Calculated properties

RaI4 (P-1), (100) surface, 17.4 Å film / DFT (PBEsol) / calculated smallest direct gap: 1.615 eV
KInTe2 (I4/mcm), (100) surface, 4.3 Å film / HISS+SOC / calculated smallest direct gap: 3.013 eV